Simulation summary

* ScCaSiO4F in P212121: DFT-r2SCAN formation energy -3.50 eV/atom
* Cu2ZnMn(AsO4)2 in P-1: r2SCAN+U volume 12.2 Å³/atom
* Cu4PdAl5O10 in R-3m, double counting: following, bands: pbesol, kelvin: 600: PBEsol+DMFT at 600 K magnetic ions' share of the states at the poorer edge of the gap by DMFT, taken as 0 if there is no gap or a wide band sets it 0.00 %
* ZrSc4N2 in P21/m: DFT-r2SCAN volume 16.9 Å³/atom
* NiCo2Fe in Fm-3m: DFT-r2SCAN volume 11.1 Å³/atom
* BiRhCo in Cmcm, spin polarization neglected: r2SCAN+rVV10 density 12.33 g/cm³, cohesive energy 4.09 eV/atom, states at Fermi level 1.012 per eV per atom
* tungsten pentoxide in C2/c: r2SCAN+U largest atomic moment 0.38 μB, magnetisation 0.00 T, lead of parallel spins over the best other order -4 meV per magnetic atom
* MoF3 in Pm-3m: r2SCAN+U density 3.66 g/cm³, energy above competing phases 28 meV/atom [experiment: MoF3 (hexagonal, R-3c): density 4.64 g/cm³ (298 K)]
* triuranium silicide in P42/mmc: DFT-r2SCAN density 15.02 g/cm³, energy above competing phases 267 meV/atom, cohesive energy 5.26 eV/atom, states at Fermi level 1.85 per eV per atom [experiment: U3Si (body-centered tetragonal, I4/mcm): density 15.58 g/cm³ (X-ray diffraction)]
* Ga3NiO3 in Cm: DFT-r2SCAN formation energy -1.54 eV/atom
* Sr4Mo4O11 in C2/m: DFT-r2SCAN density 6.08 g/cm³, cohesive energy 5.70 eV/atom, states at Fermi level 0.144 per eV per atom
* α-Cu2P2O7 in C2/c: r2SCAN+rVV10 bulk modulus 97 GPa